First-principles data

* ZnS0.25Se0.4375Te0.3125/germanium on Ge(110): HSE06 + spin-orbit coupling valence band lineup (first layer measured from the second layer) -1.07 eV, theoretical energy gap of the first layer 1.91 eV, theoretical energy gap of the second layer 0.716 eV
* ZnO/Mg0.1875Cd0.1875Zn0.625O on ZnO(10−10): HSE06 + spin-orbit coupling (remark: this method failed a lab check: barrier for holes) valence band lineup (first layer measured from the second layer) 0.153 eV
* β-In0.25Ga1.75O3/β-Al0.25In0.5Ga1.25O3 on β-In0.25Ga1.75O3(010): a dielectric-dependent hybrid + spin-orbit coupling (remark: this method failed a lab check: barrier for holes) valence band lineup (first layer measured from the second layer) -0.142 eV
* germanium/gallium arsenide on Ge(110): HSE06 + spin-orbit coupling valence band lineup (first layer measured from the second layer) 0.582 eV, theoretical energy gap of the first layer 0.716 eV, theoretical energy gap of the second layer 1.31 eV; vs experiment: the interface of GaAs with Ge: valence band offset 0.53 eV (Ge's edge is the higher, (001) face)
* Mg0.25Zn0.75O/Mg0.375Zn0.625O on GaN(0001): HSE06 + spin-orbit coupling (remark: this method failed a lab check: barrier for holes) valence band lineup (first layer measured from the second layer) 0.126 eV
* ZnTe0.5625S0.4375/gallium arsenide on GaAs(110): HSE06 + spin-orbit coupling valence band lineup (first layer measured from the second layer) -0.323 eV, theoretical energy gap of the first layer 2.04 eV, theoretical energy gap of the second layer 1.30 eV
* Sr0.5Ba0.5TiO3/Ag0.5K0.5TaO3 on Ag0.5K0.5TaO3(001): a dielectric-dependent hybrid + spin-orbit coupling valence band lineup (first layer measured from the second layer) 0.126 eV, theoretical energy gap of the first layer 3.28 eV, theoretical energy gap of the second layer 3.58 eV
* β-AlGaO3/β-Ga2O3 on β-Ga2O3(010): a dielectric-dependent hybrid + spin-orbit coupling (remark: this method failed a lab check: barrier for holes) valence band lineup (first layer measured from the second layer) -0.0169 eV
* Sn0.125Ge0.875/Sn0.09375Ge0.90625 on Ge0.96875Sn0.03125(001): HSE06 + spin-orbit coupling valence band lineup (first layer measured from the second layer) 0.0525 eV, theoretical energy gap of the second layer 0.431 eV
* Ga0.75In0.25As/zinc selenide on Ge(110): HSE06 + spin-orbit coupling valence band lineup (first layer measured from the second layer) 1.10 eV, theoretical energy gap of the first layer 0.977 eV, theoretical energy gap of the second layer 2.32 eV
* lead titanate/LaGa0.5Al0.5O3 on K0.5Ag0.5Ta0.75Sb0.25O3(001): a dielectric-dependent hybrid + spin-orbit coupling valence band lineup (first layer measured from the second layer) 1.09 eV, theoretical energy gap of the first layer 2.44 eV, theoretical energy gap of the second layer 5.49 eV
* SrSn0.75Zr0.25O3/strontium hafnate on Ba0.5Ca0.5Hf0.75Ge0.25O3(001): a dielectric-dependent hybrid + spin-orbit coupling valence band lineup (first layer measured from the second layer) -0.179 eV, theoretical energy gap of the first layer 5.49 eV, theoretical energy gap of the second layer 6.32 eV
* β-AlGaO3/β-Ga1.5Al0.5O3 on β-Ga1.5Al0.5O3(−201): a dielectric-dependent hybrid + spin-orbit coupling (remark: this method failed a lab check: barrier for holes) valence band lineup (first layer measured from the second layer) -0.166 eV
* Ga0.5625In0.4375Sb/In0.875Ga0.125As0.3125Sb0.6875 on In0.25Al0.75Sb(001): HSE06 + spin-orbit coupling (remark: a layer has next to no gap) valence band lineup (first layer measured from the second layer) 0.0691 eV, theoretical energy gap of the first layer 0.256 eV
* Ga0.75Al0.25N/Ga0.625Al0.375N on ZnO(10−10): HSE06 + spin-orbit coupling (remark: this method failed a lab check: barrier for holes) valence band lineup (first layer measured from the second layer) 0.0714 eV
* Al0.25Ga0.75N/In0.0625Al0.9375N on GaN(0001): HSE06 + spin-orbit coupling (remark: this method failed a lab check: barrier for holes) valence band lineup (first layer measured from the second layer) 0.340 eV
* β-Al0.25Ga1.75O3/β-Al0.75In0.5Ga0.75O3 on β-Ga2O3(010): a dielectric-dependent hybrid + spin-orbit coupling (remark: this method failed a lab check: barrier for holes) valence band lineup (first layer measured from the second layer) -0.0162 eV
* Ga0.875Al0.125N/Ga0.1875Al0.8125N on Ga0.875Al0.125N(0001): HSE06 + spin-orbit coupling (remark: this method failed a lab check: barrier for holes) valence band lineup (first layer measured from the second layer) 0.372 eV
* gallium nitride/In0.1875Al0.125Ga0.6875N on GaN(10−10): HSE06 + spin-orbit coupling (remark: this method failed a lab check: barrier for holes) valence band lineup (first layer measured from the second layer) -0.111 eV
* lanthanum indate/barium titanate on PrScO3(001): a dielectric-dependent hybrid + spin-orbit coupling valence band lineup (first layer measured from the second layer) -0.129 eV, theoretical energy gap of the first layer 4.90 eV, theoretical energy gap of the second layer 3.13 eV
* β-Ga1.75In0.25O3/β-In0.25Al0.75GaO3 on β-Ga1.75In0.25O3(001): a dielectric-dependent hybrid + spin-orbit coupling (remark: this method failed a lab check: barrier for holes) valence band lineup (first layer measured from the second layer) 0.0213 eV
* LaIn0.75Al0.25O3/CaTi0.75Zr0.25O3 on K0.5Ag0.5NbO3(001): a dielectric-dependent hybrid + spin-orbit coupling valence band lineup (first layer measured from the second layer) 0.391 eV, theoretical energy gap of the first layer 5.35 eV, theoretical energy gap of the second layer 3.99 eV
* zinc oxide/Zn0.625Mg0.375O on ZnO(0001): HSE06 + spin-orbit coupling (remark: this method failed a lab check: barrier for holes) valence band lineup (first layer measured from the second layer) 0.360 eV
* Al0.375In0.625P/germanium on AlAs0.875Sb0.125(110): HSE06 + spin-orbit coupling valence band lineup (first layer measured from the second layer) -1.28 eV, theoretical energy gap of the first layer 2.26 eV, theoretical energy gap of the second layer 0.466 eV